First-principles data

- baddeleyite-type HfO2, Ta_i center, charge -2, spin 1/2, about C1 symmetry, nucleus: Ta with 5 O at 2.12 to 2.22 Å and 3 Hf at 2.56 to 2.84 Å, part of the defect and with the most spin: DD-PBE0 on HSE06 geometries (remark: transition-metal guests' couplings missed their lab check; this charge is never the stable one; the orbital term is left out, and may be large; the isotropic part lacks core polarization) ¹⁸¹Ta anisotropic hyperfine parameter b (A∥ = a + 2b) 41.2 MHz
- β-Si3N4 (space group P6_3/m), Ta_i center, charge +1, spin 1, about S6 symmetry, nucleus: Ta with 6 N at 2.40 to 2.41 Å, part of the defect and with the most spin: PBEsol on HSE06 geometries (remark: transition-metal guests' couplings missed their lab check; the orbital term is left out, and may be large; the isotropic part lacks core polarization) ¹⁸¹Ta anisotropic hyperfine parameter b (A∥ = a + 2b) 9.41 MHz